Computed values

Task: estimate the PBE0 result for As2Se3 (Pnma) (remark: doubtful: the k-mesh, or the interpolation on it, may be too coarse).
Answer: calculated energy gap 1.71 eV
In the lab, As2Se3 (amorphous) shows an optical gap of 1.7 eV (optical absorption edge).

Q: What does HSE06 hybrid DFT give for Mg₂PbSe₄ (I4̄2m)?
A: The average volume per atom is 29.7 Å3/atom.

Task: estimate the evGW@r²SCAN result for FeTeSe (Pmn2₁).
Answer: calculated energy gap 0.90 eV

Task: estimate the SCAN0 result for ZnHg3Se4 (P-43m) (remark: doubtful: it includes the strain energy of another functional's geometry).
Answer: ΔH_mix relative to ZnSe (F4̄3m) and HgSe (F4̄3m) 10.46 meV per atom

Task: estimate the HSE06 hybrid DFT result for ScNiC2 (P4/nmm).
Answer: calculated energy gap 0.00 eV

Q: What does DFT (PBEsol) give for NiCo₂GeSi₂ (P4mm) (same cell size and shape as RuCo₂GeSi₂)?
A: The electronic DOS in a window of about ±0.2 eV centered on the Fermi energy is 0.667 states/eV per atom, the spin polarization near the Fermi level is -19.99 % and the largest local magnetic moment (spin contribution) is 0.251 μB.

Task: estimate the BEEF-vdW result for AgSn₄ (Ccce).
Answer: calculated energy gap 0.00 eV

Task: estimate the HSE06 hybrid DFT result for Ga₃B₄P₇ (I4̄m2).
Answer: calculated energy gap 1.11 eV

Task: estimate the DFT (PBEsol) result for ZnSnAs2 (R3m).
Answer: electronic DOS in a window of about ±0.2 eV centered on the Fermi energy 0.071 states/eV per atom

Task: estimate the DFT (PBEsol) result for TaCo4Al5 (P4/mmm).
Answer: lowest ω_opt(Γ) (< 0 if imaginary) 83.63 cm-1, phonon-limited basal-plane resistivity at 300 K 10.48 uOhm cm, 300 K lattice-scattering resistivity along c 12.96 uOhm cm, λep 0.106 and average distance an electron travels between collisions at 300 K 23.91 nm

Q: What does r2SCAN meta-GGA give for In₃Se₂S₂ (C2/m) (biaxial ε∥ = -3%, (001) plane) (remark: without LO-TO splitting)?
A: The highest-frequency Γ mode without LO–TO splitting is 249 cm-1.

Task: estimate the r²SCANh result for zinc-blende AlP (F-43m) (-1.6% biaxial strain in the (111) plane).
Answer: calculated energy gap 2.28 eV
Measurements on unstrained AlP (F-43m) find a band gap of 2.49 eV (300 K, indirect).